When a Ga atom (with a share of the trapped electrons; neighbours O at 1.90, 1.90 and 1.95 Å; nearest metal Ga at 2.56 Å; 1.46 Å from the defect) at an O vacancy with one H 2.9 Å away (charge -1; as H on metal; the missing O was bonded to 3 Ga; the metals nearest to the vacant site are Ga at 1.5 Å, Ga at 1.6 Å, Ga at 2.1 Å, Ga at 3.1 Å and Ga at 3.5 Å) in Ga-Zn-O in the amorphous phase (Ga:Zn at. ratio 5:1) is calculated with r2SCAN ΔSCF (remark: not checked against measurements; a learned potential made the glass; metals trap two of the electrons; without the cell's charged background, about 0.2 eV higher per unit of positive charge), the Ga 2p core-level binding energy shift relative to the Ga average in the defect-free film is -0.38 eV.

We ran LAK ΔSCF on r2SCAN geometries on a Ga atom (with a share of the trapped electrons; neighbours O at 1.82, 1.90 and 2.00 Å; nearest metal Zn at 2.39 Å; 1.39 Å from the defect) at an O vacancy (charge 0; the missing O was bonded to 2 Ga and 1 Zn; nearest metals Ga at 1.4 Å, Zn at 1.8 Å, Ga at 2.0 Å, Zn at 3.1 Å and Zn at 3.2 Å) in amorphous Ga-Zn oxide (Ga:Zn = 1:1) (remark: not checked against measurements; a learned potential made the glass) and found that its Ga 2p core-level binding energy shift relative to the Ga average in the defect-free film is -0.71 eV.

We ran HSE06 ΔSCF on r2SCAN geometries on a Ga atom (with a share of the trapped electrons; neighbours O at 1.87, 1.89 and 1.90 Å; nearest metal Zn at 2.63 Å; 1.89 Å from the defect) at an O vacancy holding one H (charge -1; as H on metal; the missing O was bonded to 1 Ga and 3 Zn; nearest metals Zn at 1.6 Å, Zn at 1.8 Å, Ga at 1.9 Å, Zn at 2.0 Å and In at 3.4 Å) in InGaZnO4 with an amorphous structure (remark: not checked against measurements; a learned potential made the glass; metals trap two of the electrons, and in HSE06 such forms are almost never as stable as charge +1; without the cell's charged background, about 0.2 eV higher per unit of positive charge) and found that its Ga 2p core-level binding energy shift relative to the Ga average in the defect-free film is -0.49 eV.

When Be replacing Ga paired with Te replacing As in zinc-blende GaAs (F-43m, #216) (charge 0, atom: Ga with 3 As at 2.43 Å and 1 Te at 2.67 Å, 2.7 Å from the defect) is calculated with r2SCAN ΔSCF (remark: such values missed their lab check, which had only other elements; one k-point can split like atoms by about 0.3 eV), the Ga 2p core-level binding energy shift from the defect-free crystal is 0.22 eV, the Ga 2p initial-state CLS vs. defect-free bulk is 0.23 eV and the screening contribution to the Ga 2p binding-energy shift with respect to the pristine crystal is -0.01 eV.